- tetragonal intermetallic GdRu4Sn6 in I-42m: GGA-PBEsol total magnetic moment per atom 0.64 μ_B/atom
- TeO3 in R-3c, (10-10) surface, 7.2 Å film: HISS theoretical lowest direct bandgap 3.213 eV
- orthorhombic ordered Hf0.5Ti0.5O2 in Pnc2, neutral Ti antisite on the Hf site (Ti_Hf), 24-atom cell: HSE theoretical maximum gap around the Fermi energy 4.463 eV, theoretical energy gap between occupied and unoccupied states 4.463 eV; vs experiment: Hf0.5Ti0.5O2 (orthorhombic, Pbcn): optical gap = 3.42 eV (film, annealed, indirect allowed transition, XPS Hf:Ti 0.38:0.62, optical absorption)
- rhombohedral AcFBrI in R3m, two-dimensional (2D) nanosheet, 2 layers: r2SCAN+D3(BJ)+SOC (remark: doubtful) electron affinity 2.83 eV
- monoclinic Cs4HClBr2 in P2/m, neutral vacancy on the Br sublattice (V_Br) (site 2 of 2), 32-atom cell: LDA cell spin magnetic moment 1 μB, largest local magnetic moment (spin contribution) 0.229 μB
- karrooite (Ti2MgO5), In on the Ti site (In_Ti), 1 in 12: r²SCAN cell parameter a 3.767 Å, b 9.810 Å, unit-cell parameter c 10.01 Å, ⟨d_NN⟩ (dopant site, 6-fold coordination) 2.126 Å, relative variation of the volume per atom 1.807 %
- Sr5Sn2 in C2/c: vdW-DF-C09 electronic DOS in a window of about ±0.4 eV centered on the Fermi energy 0.526 states/eV per atom
- orthorhombic ordered K$_{0.5}$Na$_{0.5}$C in Pnma, Rb on the K site, 1 of 8 replaced: TM (remark: doubtful: it includes the strain energy of another functional's geometry) ΔE_sub 0.12 eV
- tetragonal intermetallic AuAgIn4 in P4/mmm, neutral vacancy on the Ag sublattice (V_Ag), 24-atom cell: GGA-PBEsol electronic DOS in a window of about ±0.4 eV centered on the Fermi energy 0.370 states/eV per atom
- tetragonal CdIn2O4 (cadmium indium oxide) in I4_1/amd, Nb on the In site (Nb_In), 1 in 8: GGA-PBEsol (remark: doubtful: differences from other cells or methods may come from unequal k-meshes, smearings or other settings) largest local magnetic moment (spin contribution) 0.078 μB
- Pt3S2Se2Te2 in C2/m: GGA-PBEsol K_0 47 GPa
- Y2SnN in R-3m: mBEEF theoretical energy gap 0.00 eV
- HfFeNiSi2 in I-4m2: GGA-PBEsol K_0 199 GPa
- AuInSb in F-43m, neutral Sb vacancy, 48-atom cell: r2SCAN+D3(BJ)-ATM+SOC electronic DOS in a window of about ±0.4 eV centered on the Fermi energy 0.449 states/eV per atom
- monoclinic Mg2HgZnTe4 (magnesium mercury zinc telluride) in Pm, Bi on the Te site (Bi_Te) (next to 1 Hg, 1 Mg and 2 Zn), 1 in 16: HSE ΔE_sub 2.12 eV
- hexagonal intermetallic MgScNi in P-62m, (10-10) surface plane, 12.1 Å film: r2SCAN+rVV10 workfunction 3.49 eV
- 21R-SiC in R3m, W on the Si site (W_Si) (site 3 of 7), 14.3% W: r²SCAN cell parameter a 3.086 Å, unit-cell parameter c 54.49 Å, ⟨d_NN⟩ (dopant site, 4-fold coordination) 2.044 Å, relative variation of the volume per atom 3.544 %
- trigonal Al5Ga3N7P in P3m1, neutral P antisite on the Ga site (P_Ga) (site 3 of 3), 48-atom cell: GGA-PBEsol theoretical energy gap between occupied and unoccupied states 0.000 eV
- orthorhombic intermetallic TiCo5 in Cmmm, (100) surface plane, 7.0 Å film: optB88-vdW (remark: doubtful) electronic DOS in a window of about ±0.2 eV centered on the Fermi energy 1.330 states/eV per atom, spin polarization ratio near the Fermi energy -65.28 %, largest local magnetic moment (spin contribution) 1.665 μB
- tetragonal intermetallic ZrCoPt2 in I4/mmm: GGA-PBEsol K_0 225 GPa
- orthorhombic intermetallic Ca2PdCuAl4 in Amm2, (010) surface plane, 10.4 Å film: HSE theoretical energy gap 0.00 eV
- cubic intermetallic Au2Al in Fm-3m, (110) surface plane, 17.0 Å film: PET-OMAD-S (machine-learned potential) surface formation energy 0.93 J m⁻²
- trigonal CaAg2S2 (calcium silver sulfide) in P-3m1, (11-20) surface plane, 10.3 Å film: TM (remark: doubtful: it includes the strain energy of another functional's geometry) surface formation energy 0.77 J m⁻²
- triclinic BaAgF5 (barium silver fluoride) in P-1, (001) surface plane, 7.6 Å film: AM05 electron affinity 6.81 eV
- tetragonal Ti2ZnSb3 (titanium zinc antimonide) in P-4m2, neutral vacancy on the Ti sublattice (V_Ti), 24-atom cell, from the pure elements: r²SCAN energy of formation 2.30 eV
- monoclinic intermetallic Ca8PtIn2 in C2/m, (001) surface plane, 13.5 Å film: HSE (remark: doubtful: it includes the strain energy of another functional's geometry) surface formation energy 0.72 J m⁻²
- CaRuCuSi2 (calcium ruthenium copper silicide), film, in (100) orientation,, about 8 Å thick, with La for the outermost Ca: LDA theoretical energy gap 0.00 eV
- NiAs-type NbS in P63/mmc, Sb substituting for Nb, 1 in 24: r²SCAN electronic DOS in a window of about ±0.4 eV centered on the Fermi energy 0.605 states/eV per atom
- monoclinic RbCsHOCl in Cm, (010) surface plane, 8.6 Å film: HSE theoretical energy gap 4.11 eV
- triclinic intermetallic Ag4Al5 in P-1, (010) surface plane, 8.5 Å film: HSEsol workfunction 4.22 eV
- rhombohedral NbS2 (niobium sulfide) in R-3m, two-dimensional (2D) nanosheet, 2 layers: r2SCAN+D3(BJ) average nearest-neighbor distance ⟨d_NN⟩ 2.472 Å, thickness d from the bottommost to the topmost atom 9.091 Å, average layer-to-layer distance 6.039 Å
- tetragonal Ti3SnC (titanium tin carbide) in P4/mbm, (100) surface plane, 5.9 Å film: r2SCAN+SOC workfunction 2.79 eV